We ran r2SCAN+U on Li2Co2(SO4)3 (space group Pbcn) and found that its net magnetic moment μ is 0.0 μ_B/atom.
We ran HSE06 hybrid DFT on Cs2Ag2ZnAs2 (space group C2/m) and found that its computed E_g (direct) is 2.45 eV.
When rubidium niobate (RbNbO3) (space group R3m) is calculated with r2SCAN meta-GGA, the formation energy is -2.7 eV atom⁻¹.
We ran r2SCAN meta-GGA on ScHf2N (space group P2/m) and found that its formation energy is -1.1 eV atom⁻¹.
When BiRuF7 (space group Pnma) is calculated with r2SCAN+rVV10, the V/N is 13 A^3/atom.
When PdHf2O5 (space group P2_1/c) is calculated with r2SCAN meta-GGA, the ρ_calc is 9.46 g/cm³, the energy relative to competing phases is 156 meV/atom and the atomisation energy per atom is 6.72 eV atom⁻¹.
We ran r2SCAN meta-GGA on Li2MgHfO4 (space group I-4m2) and found that its net magnetic moment μ is 0.0 μ_B/atom.
When MnFeGa2Rh4O12 (space group P-6m2) is calculated with r2SCAN+U, the ρ_calc is 6.70 g/cm³.